Simulation summary

r2SCAN+rVV10 gives Ga2SiTe in I-42d a bulk modulus K of 59 GPa.
AFQMC on cohesion (with the RPA's size correction) gives AlGeLiS4 in I-4 an AFQMC atomization energy per atom of 4.085 eV atom⁻¹ and a fraction of the cohesive energy due to electron correlation of 37 %.
r2SCAN gives AgAu in R-3m an atomic volume of 17.4 Å^3/atom.
r2SCAN predicts that the (001) surface of N3SrW in P1 (remark: may be polar) has a surface energy of 1.16 J/m².
the RPA on a second structure type (on r2SCAN's orbitals) gives half-Heusler LiMgSb in F-43m a RPA total energy of the ZrBeSi-type polymorph relative to this structure of 162 meV/atom and an absolute energy difference with respect to the ZrBeSi-type polymorph in the random-phase approximation of 162 meV/atom.
r2SCAN predicts that Cu4MnSe4 in C2/m (remark: the magnetic order is undecided) has a magnetization M of 0.00 μB per atom.
derived from r2SCAN and from the RPA on formation and cohesion (on r2SCAN's orbitals) gives C2CoLa in Amm2 a RPA formation energy minus that of the density functional of 0.005 eV atom⁻¹.
G0W0 with the Bethe-Salpeter equation (from r2SCAN) predicts that delafossite CuAlO2 in R-3m (remark: estimated for the indirect exciton, with the direct one at 2.78 eV) has a computed optical band gap (G0W0-BSE) of 2.66 eV.
G₀W₀@r2SCAN predicts that cryolite-type F6InNa3 (gap: G0W0) has a computed smallest direct gap from G₀W₀, neglecting the electron–hole interaction of 10.20 eV.
r2SCAN predicts that C36 Co2Ti has a computed band gap E_g of 0.00 eV.
r2SCAN gives the (100) surface of MgCoGa in P4122 a surface energy of 1.25 J/m².
r2SCAN+U gives MgNiGe2O6 in R3 a modulus of rigidity of 107 GPa and an elastic modulus (E) of 273 GPa.
r2SCAN gives AlH5Rb2 in Pnma a modulus of rigidity of 16 GPa and an elastic modulus (E) of 39 GPa.
HSE06 gives NbB3 in C2/c a computed band gap E_g of 0.00 eV.
r2SCAN+rVV10 predicts that the (102) surface of defect chalcopyrite Ga2Te4Zn in I-4 has a surface energy of 0.53 J/m².
the RPA on formation and cohesion (on r2SCAN's orbitals) predicts that Ca4Se5Y in I4/mmm has a RPA formation energy of -2.21 eV atom⁻¹ and an atomisation energy per atom within the random phase approximation (RPA) of 4.44 eV atom⁻¹.